With rev-vdW-DF2 on r²SCAN+rVV10 geometries, we obtain for the reaction P-O + H2O → P-OH + H-O of one molecule with one P-O bond in phosphosilicate glass (PSG) with P:Si = 1:8 (Si₃₂P₄O₇₄ model) (one typical scissile bond of 1.57 Å, first coordination shell of the attacked P: 4 O, of the leaving O: 1 P and 1 Si subtending 132°) (remark: not checked against measurements; the glass is a bond-switching model) an energy of the molecule beside the bond before it reacts (relative to the free gas and the empty glass) of -0.53 eV.